Computed values

PET-OMAD-S+D3(BJ) (machine-learned potential) gives ordered Sn2.5Si0.5N4 in R-3m an atomic volume of 12.1 Å^3/atom.
MS-B86bl gives a (001) surface slab of intermetallic Fe4Co3 (≈10-Å-thick layer, film plane {100} in the underlying cubic frame, outermost Fe exchanged for Ru) an average DOS within approximately ±0.2 eV of the Fermi level of 0.868 states/eV per atom, a spin polarization ratio near the Fermi energy of 4.39 % and a maximum local spin moment of 2.916 μ_B.
SOGGA gives ordered ZrCuSi0.25Ge0.75As in I-42m a heat of formation of -0.71 eV/atom.
PET-OMat-S (machine-learned potential) gives the (100) surface of CrB-type NbB in Cmcm (4.9 Å film) a surface energy of 3.45 J m⁻².
rev-vdW-DF2 predicts that the (11-20) facet of Ca2MgO3 (calcium magnesium oxide) in P-3m1 (8.1 Å thick) has a valence band maximum below the vacuum level of 4.09 eV.
DFT-r2SCAN predicts that a neutral Sn-on-Rh antisite (Sn_Rh) (site 3 of 3) in intermetallic La2Rh4CuSn3 in P-4m2 (30-site supercell) has an average DOS within approximately ±0.4 eV of the Fermi level of 0.518 states/eV per atom.
DFT-r2SCAN predicts that ordered Ta0.75Nb0.25P in Cm has an average DOS within approximately ±0.4 eV of the Fermi level of 0.445 states/eV per atom and an alloy formation enthalpy from the Cmcm parent compounds TaP and NbP of 0.373 meV per atom.
r2SCAN+rVV10 predicts that the (11-20) facet of KLiMnCl6 (potassium lithium manganese chloride) in P312 (9.3 Å thick) has a magnetic moment of 0.33 μB per atom.
rev-vdW-DF2 predicts that Ca2Pd6As3 (calcium palladium arsenide) in P-62m (remark: doubtful: it includes the strain energy of another functional's geometry) has a heat of formation of -0.65 eV/atom.
r2SCAN+rVV10 gives the (1 1 0) facet of Pb4SnS5 (lead tin sulfide) in I4/m (19.7 Å thick) an E_vac − E_CBM of 3.50 eV.
DFT-HSE06 gives MgY2CoO6 (magnesium yttrium cobalt oxide) in R-3 a maximum local spin moment of 0.996 μ_B.
DFT-HSE06 predicts that O-site F (F_O) (4-fold site) in ScHf2NbO8 (scandium hafnium niobium oxide) in C2 (on 1 of 16 sublattice sites) has a theoretical largest eigenvalue gap in the neighborhood of the Fermi level of 2.883 eV, a theoretical energy separation between the highest filled and lowest empty states of 1.622 eV and a total spin magnetic moment of the cell of 1 μ_B.
PET-OMat-S (machine-learned potential) predicts that BiSb7P6Se2 in Cm has a transverse sound velocity v_t of the polycrystalline aggregate of 1.708 km s⁻¹ and a Debye temperature Θ_D from the average sound velocity of 192.4 K.
HISS predicts that the (1 0 1) facet of Ca3Al2O6 (calcium aluminum oxide) in I4/mmm (3.6 Å thick) has a theoretical band gap of 5.34 eV.
DFT-HSE06 predicts that the (0 0 1) facet of CaMgGe (calcium magnesium germanide) in Pnma (16.6 Å thick) has a surface energy of 0.88 J m⁻².
DFT-PBEsol gives ordered CdSnAs0.5P1.5 in Fmm2 a theoretical band gap of 0.00 eV.
r2SCAN+rVV10 predicts that a neutral Ge vacancy (V_Ge) in Sr3Al2SnGe (strontium aluminum tin germanide) in Imm2 (35-site supercell) has an average DOS within approximately ±0.4 eV of the Fermi level of 0.361 states/eV per atom.
EAM (force field) predicts that intermetallic Ti3W (0 0 1) in Cmcm (4.4 Å thick) has a surface energy of 1.57 J m⁻².
DFT-PBEsol gives TiK2Br4I2 in C2/m an atomic volume of 33.2 Å^3/atom.
DFT-r2SCAN predicts that CaCu3Ge4O12 in Im-3 has an atomic volume of 9.4 Å^3/atom.
DFT-r2SCAN gives a sheet of CuBiSeTe a length of lattice vector a of 4.238 angstrom and a vertical height h between the lowest and highest atoms of 10.94 angstrom.
DFT-r2SCAN gives TlFeBr4 (thallium iron bromide) in Pnna (remark: not the ground state) a magnetic moment of 0.83 μB per atom.
DFT-r2SCAN predicts that the (0 0 1) facet of NbNiSi (niobium nickel silicide) in Pnma (7.0 Å thick) has a surface energy of 2.86 J m⁻².
DD-RSH-CAM gives Nb2O5 in C2/m (remark: doubtful: a label or description may not fit the structure that was computed) a theoretical largest eigenvalue gap in the neighborhood of the Fermi level of 5.695 eV and a theoretical energy separation between the highest filled and lowest empty states of 5.695 eV. In the lab, Nb2O5 (amorphous) shows a band gap of 3.4 eV.